Crystal & Symmetry & Theory & Remark & Near-Fermi-level density of states (DOS, window half-width ≈ 0.4 eV) [states/eV per atom] \\
\hline
LiFeAs & P4/nmm & PBEsol & doubtful & 0.609 \\
ZrHf4N5 & I4/mmm & LDA & - & 0.293 \\